Computed values

With rev-vdW-DF2, we obtain for an ordered monolayer of the amine C8H19N (R-NH2 → RNH2*, R = octyl) on pristine (110) facet of W (4.72 molecules/nm², 1 per cell) (remark: this kind of calculation missed its lab check; such tilts were far too large) an angle between the chain axis and the surface normal of 33 deg.
With rev-vdW-DF2, we obtain for an ordered monolayer of the thiol C11H24OS (R-SH → RS* + ½ H2, R = 11-hydroxyundecyl) on pristine (0001) facet of Co (3.81 molecules/nm², 1 per cell) (remark: this kind of calculation missed its lab check; such tilts were far too large) an angle between the chain axis and the surface normal of 48 deg.
With rev-vdW-DF2, we obtain for an ordered monolayer of the alcohol C8H18O (R-OH → RO* + ½ H2, R = octyl) on pristine (111) facet of Cu (4.55 molecules/nm², 1 per cell) (remark: this kind of calculation missed its lab check; such tilts were far too large) an angle between the chain axis and the surface normal of 39 deg.
With rev-vdW-DF2, we obtain for an ordered monolayer of the sulfonic acid C10H5F17O3S (R-SO3H → RSO3* + H*, R = 1H,1H,2H,2H-perfluorodecyl, H* on a surface anion) on clean (0001) facet of α-phase Al2O3 (2.56 molecules/nm², 1 per cell) (remark: this kind of calculation missed its lab check; such tilts were far too large) an angle between the chain axis and the surface normal of 55 deg.